Computed values

[CeF2(H2O)6]2+ (solvent: water), dodecahedral, S = 0 / ωB97M-V/SMD//B3LYP-D4 with no outer waters / partial charge on Ce from IAO population analysis 1.49 e / mean IAO partial charge on the F ligands -0.39 e / average H2O ligand charge (IAO) 0.22 e / IAO partial charge of the most positively charged hydrogen atom 0.438 e